## full-Heusler LiIrGa2, r2SCAN structure
r2SCAN results
ρ₀ × λ, isotropic constant electron mean free path: 8.28 ×10⁻¹⁶ Ω m²

## La3GaBr3 in Pm-3m, r2SCAN structure
HSE06 results
remark: without dispersion, so weakly bound layers or chains may lie too far apart
ρ₀ × λ, isotropic constant electron mean free path: 48.8 ×10⁻¹⁶ Ω m²

## BaAg2 in P6/mmm, r2SCAN structure
HSE06 results
a-axis ρ₀λ figure of merit in the constant-mean-free-path approximation: 19.2 ×10⁻¹⁶ Ω m²
product of bulk resistivity and electron mean free path for current along c, with constant mean free path: 31.8 ×10⁻¹⁶ Ω m²
ρλ (constant λ, from direction-averaged σ): 22.1 ×10⁻¹⁶ Ω m²

## BaPt2Ga2 in P21/c, r2SCAN structure, axes b < c < a
r2SCAN with spin–orbit coupling results
ρλ (constant λ, from direction-averaged σ): 36.5 ×10⁻¹⁶ Ω m²